Simulation summary

Formula & Symmetry & Case & Method & Result \\
\hline
Ge1 Nb1 Sc1 & P4/nmm & - & r2SCAN meta-GGA & real dielectric function ε1(633 nm) 4.2; ε″(633 nm) 21 \\
Ba6 N1 Sn2 & P21/c & - & r2SCAN meta-GGA & band gap pressure coefficient -247 meV/GPa; computed derivative of the band gap with respect to ln V 4.72 eV; computed hydrostatic deformation potential of the lowest direct gap (dE/d ln V) 4.68 eV; volume dependence of the magnetic moment, ∂ln m/∂ln V 0.06; B 19.1 GPa \\
MgMn(SeO4)2 & I-4m2 & - & r2SCAN+U & average manganese spin moment with its induced spin polarisation included 5 μ_B \\
Ca2 La3 & R-3m & - & r2SCAN meta-GGA & unscreened Drude plasma frequency ħω_p 2.50 eV; energy of the lowest plasmon mode 9.18 eV; plasmonic figure of merit −ε′/ε″ at 633 nm 0.70; solar absorptance of an opaque sample 34 %; luminous transmittance T_lum for a 10 nm thin film 31 %; spectral width of the indefinite-permittivity range 0.00 eV \\
As1 La1 Pt1 & P63/mmc & - & r2SCAN meta-GGA & Drude plasma energy ħΩ_p 1.95 eV; vF,rms 4.18 ×10⁵ m/s; ρ0λ product 56.7 ×10⁻¹⁶ Ω m²; smallest intraband plasma frequency 1.25 eV; largest intraband plasma frequency 2.23 eV; ρλ product along the best axis 45.4 ×10⁻¹⁶ Ω m² \\
O7 Sr2 Ta2 & Cmcm & - & r2SCAN shifted to the HSE06 gap & refractive index na at 589 nm 2.02; refractive index along the b axis at 589 nm 2.01; refractive index for 589 nm light polarised parallel to the c-axis 2.06 \\
In2 La5 Ru1 & Pbam & 99Ru Mössbauer resonance & r2SCAN meta-GGA & Ru isomer shift δ (vs. Ru metal) 0.29 mm/s; ruthenium nuclear quadrupole coupling e²Qq 1.10 mm/s; Vzz(Ru) 14.2 ×10²¹ V/m²; η of the EFG at Ru 0.68 \\
Cu1 K2 O6 Pt2 & C2/m & - & r2SCAN meta-GGA & energy offset ΔE to the next same-spin valence band 0.45 eV \\
Al1 Cr4 Mn1 & P4/mmm & - & r2SCAN meta-GGA & unscreened Drude plasma frequency ħω_p 2.62 eV; lowest principal unscreened plasma frequency 2.40 eV; energy of the lowest plasmon mode 16.10 eV; solar absorptance of an opaque sample 50 %; luminous transmittance T_lum for a 10 nm thin film 23 %; spectral width of the indefinite-permittivity range 0.00 eV \\
ZnB3O4(OH)3 & P21/c & - & r2SCAN meta-GGA & computed energy gap 5.55 eV \\
F2 O6 S2 Zn1 & P-3 & - & r2SCAN+rVV10 & CBM effective mass 0.64 m_e \\
BaCoIn6 & P4/mmm & - & r2SCAN meta-GGA & avg. Bader vol. (Ba) 29.1 Å3; avg. Bader vol. (Co) 17.9 Å3; avg. Bader vol. (In) 27.2 Å3 \\